First-principles data

With PBEsol, we obtain for GaAl6Sb4As3 [R3m] (remark: doubtful: the gap is so narrow that the bands may be inverted) a me* of 0.07 m_e.
Calculations on RbLaS2 [R-3m] with r2SCAN yield a me* of 0.67 m_e.
Calculations on Ga3N2P [R32] (on the lattice of Ga3N2As) with HSE06 yield a me* of 0.28 m_e.
With r2SCAN+D3(BJ), we obtain for LaH2Br [R-3m] (+1.5% shear strain between [11-20] and [0001]) a me* of 2.37 m_e.
With SCC-DFTB+LJ (tight binding), we obtain for C4H6 [C2/m] (biaxially strained by -2.25% in the (001) plane, cell otherwise fixed) (remark: doubtful) a me* of 3.71 m_e.
With TASK, we obtain for YAgSe2 [R-3m] (lattice parameters set to ScAgSe2 values) a me* of 0.68 m_e.
With BLYP, we obtain for NaInHfF6 [P312] (+3% biaxial strain in the (10-10) plane) (remark: doubtful) a me* of 0.75 m_e.
With MGGAC, we obtain for HgInTeI [P3m1] (-0.8% (0001) biaxial strain) (remark: doubtful) a me* of 0.21 m_e.
Calculations on Bi2Si3S9 [P6_3/m] with TASK yield a me* of 0.99 m_e.
With HSE06, we obtain for In6GaAs7 [R3] a me* of 0.03 m_e.
With PBEsol, we obtain for CaTiCl6 [R-3m] (remark: doubtful) a me* of 3.21 m_e.
Calculations on Ga2Si2O7 [C2/m] with r2SCAN yield a me* of 0.40 m_e.
Calculations on ScPS4 (scandium thiophosphate) [P-1] with rev-vdW-DF2 yield a me* of 0.91 m_e.
Calculations on SrCaS2O8 [R-3] (-1.6% uniaxial strain along [0001]) with WC yield a me* of 0.50 m_e.
With r2SCAN+D3(BJ), we obtain for K2AgAuS2 [C2/m] a me* of 0.41 m_e.
Calculations on C2H6Mg [P2_1/c] with rVV10 yield a me* of 0.50 m_e.
With rVV10, we obtain for Ge2Sn3ZnO6 [P4mm] (pressurized to 2 GPa) a me* of 0.38 m_e.
With vdW-DF2, we obtain for alpha-KrF2 [I4/mmm] (at 2 GPa) a me* of 1.02 m_e.
Calculations on InGa7Se7S [P3m1] (pressurized to 6 GPa) with rev-vdW-DF2 yield a me* of 0.31 m_e.
Calculations on P2-sodium cobalt oxide [P6_3/mmc] (under +4.5% shear between [1-100] and [0001]) with PBEsol (remark: doubtful) yield a me* of 1.05 m_e.
Calculations on C4H15B11Br6Si [P-1] with HSE06+D3 yield a me* of 0.99 m_e.
Calculations on BaLi4Bi2 [R-3m] with PBEsol yield a me* of 0.34 m_e.
Calculations on C13H10N4O5 [C2] with r2SCAN+D3(BJ) (remark: doubtful) yield a me* of 3.89 m_e.
Calculations on Cs2PbZn2S4 [C2/m] (+0.8% biaxial strain in the (001) plane) with r2SCAN yield a me* of 0.50 m_e.
Calculations on InAl4As4Sb [I-4m2] (+2.4% (001) biaxial strain) with TASK yield a me* of 0.19 m_e.
Calculations on Cs2Rb2AgAuP2 [C2] with PBEsol+D3(BJ) yield a me* of 0.46 m_e.
Calculations on Mg2CdI6 [C2/m] (pressurized to 8 GPa) with HSE06+D3 yield a me* of 0.41 m_e.
Calculations on ZrSi3C4 [Amm2] with LDA yield a me* of 0.46 m_e.
With SCAN, we obtain for KGaBr6 [P1] (lattice parameters set to RbGaBr6 values) (remark: doubtful) a me* of 2.12 m_e.
With HSE06, we obtain for MgLi2GeS4 [I-42m] (lattice parameters set to MgLi2SnS4 values) a me* of 0.35 m_e.
With LDA, we obtain for chlorothiazide form I (C7H6ClN3O4S2) (+1% (001) biaxial strain) (remark: doubtful) a me* of 4.95 m_e.
Calculations on C8H10N2O6 [P1] with LDA (remark: doubtful) yield a me* of 4.95 m_e.